Formula & Symmetry & Case & Functional & Remark & Mean distance to the nearest neighbour [Å] & Distance between the film's outermost nuclei [Å] & Shortest distance between two atoms [Å] \\
\hline
CrRh2 & P-62m & (10-10) surface, 12.2 Å film & DFT (r2SCAN) & doubtful & 2.526 & 10.59 & 2.485 \\
hexagonal delafossite YCuO$_2$ (11$\bar{2}$0) & - & 7.0 Å film & hybrid DFT (HSE06) & - & 1.895 & 5.171 & 1.800 \\
Mo2RuCu & P4mm & (110) surface, 4.5 Å film & DFT (r2SCAN) & - & 2.547 & 2.757 & 2.524 \\
Au2Cu8Si & C2/m & (100) surface, 12.7 Å film & DFT (r2SCAN) & - & 2.478 & 11.88 & 2.386 \\
MgPbS2 & C2/m & (100) surface, 5.6 Å film & hybrid DFT (HSE06) & - & 2.561 & 3.030 & 2.487 \\
W$_2$Al (11$\bar{2}$0) & P$\bar{3}$m1, #164 & 8.9 Å film & DFT (r2SCAN) & - & 2.618 & 6.810 & 2.568 \\
ZnTe (zinc telluride) & P6$_3$mc, #186 & (10$\bar{1}$0) face, 7.4 Å film & DFT (r2SCAN) & - & 2.557 & 6.690 & 2.492 \\
SrCa5S6 & C2/m & (010) surface, 18.1 Å film & hybrid DFT (HSE06) & - & 2.799 & 16.35 & 2.735 \\
Sc3AuAl2 & P4/mmm & (110) surface, 12.0 Å film & DFT (r2SCAN) & - & 2.874 & 9.964 & 2.752 \\
GaAl$_2$N$_3$ (10$\bar{1}$0) & P31m, #157 & 14.1 Å film & DFT (r2SCAN) & - & 1.867 & 12.50 & 1.786 \\
Hg$_5$Se$_2$Te$_3$ (100) & I$\bar{4}$m2, #119 & 4.5 Å film & DFT (r2SCAN) & - & 2.676 & 3.044 & 2.593 \\
SrGa5 & P6/mmm & (11-20) surface, 11.4 Å film & DFT (r2SCAN) & - & 2.762 & 8.915 & 2.586 \\
Nb$_4$Ru$_5$Co (100) & C2/m, #12 & 13.3 Å film & DFT (r2SCAN) & - & 2.557 & 11.89 & 2.489 \\
Au3Ag2CuIn2 & Cm & (010) surface, 7.5 Å film & DFT-PBEsol & - & 2.675 & 7.098 & 2.503 \\
La$_4$PdAg$_3$ (110) & P4/mmm, #123 & 10.6 Å film & DFT (r2SCAN) & - & 3.055 & 8.304 & 2.906 \\
YPd$_2$Si (11$\bar{2}$0) & P6$_3$/mmc, #194 & 10.6 Å film & DFT (r2SCAN) & - & 2.584 & 8.454 & 2.468 \\